At the rVV10 level, Zn3Ga3Te2SeI3 (space group P31m) shows a C13 of 12.99 GPa, a C33 of 29.80 GPa, a C44 of 8.67 GPa and a Voigt-Reuss-Hill Poisson ratio ν_VRH of 0.279.

At the GGA-PBEsol level, CaMgSe2 (space group R-3m, rhombohedral) shows a C13 of 36.16 GPa, a C33 of 102.9 GPa, a C44 of 39.25 GPa, a Voigt-Reuss-Hill Poisson ratio ν_VRH of 0.243, an isotropic aggregate V_P of 5.109 km/s and a v_t (polycrystal) of 2.977 km/s.

According to PBEsol+D4, Ag2CsRbS2 (space group P4mm, tetragonal) has a C13 of 22.00 GPa, a C33 of 39.45 GPa, a C44 of 12.01 GPa, a Voigt-Reuss-Hill Poisson ratio ν_VRH of 0.290, an isotropic aggregate V_P of 3.004 km/s and a v_t (polycrystal) of 1.634 km/s.

At the HSE level, Ca2SnZn (space group P4/mmm, tetragonal) shows a C13 of 30.74 GPa, a C33 of 51.96 GPa, a C44 of 35.08 GPa, a Voigt-Reuss-Hill Poisson ratio ν_VRH of 0.237, an isotropic aggregate V_P of 4.078 km/s and a v_t (polycrystal) of 2.393 km/s.

According to GGA-PBEsol, Al4PAs2Sb (space group I-4) has a C13 of 52.81 GPa, a C33 of 103.2 GPa, a C44 of 48.56 GPa, a Voigt-Reuss-Hill Poisson ratio ν_VRH of 0.272, a H_V (empirical estimate) of 5.680 GPa and an isotropic aggregate V_P of 5.769 km/s.

According to GGA-PBEsol, NbPdTa2 (space group P4/mmm, tetragonal) has a C13 of 184.1 GPa, a C33 of 269.1 GPa, a C44 of 79.94 GPa, a Voigt-Reuss-Hill Poisson ratio ν_VRH of 0.349, an isotropic aggregate V_P of 4.715 km/s and a v_t (polycrystal) of 2.272 km/s.

At the GGA-PBEsol level, CsScTe2 (space group R-3m, rhombohedral) shows a C13 of 20.99 GPa, a C33 of 65.50 GPa, a C44 of 22.22 GPa, a Voigt-Reuss-Hill Poisson ratio ν_VRH of 0.255, an isotropic aggregate V_P of 3.311 km/s and a v_t (polycrystal) of 1.898 km/s.

At the r²SCAN level, MoIr2Al (space group P4/mmm) shows a C13 of 204.2 GPa, a C33 of 435.3 GPa, a C44 of 201.1 GPa, a Voigt-Reuss-Hill Poisson ratio ν_VRH of 0.252, an isotropic aggregate V_P of 5.913 km/s and a v_t (polycrystal) of 3.405 km/s.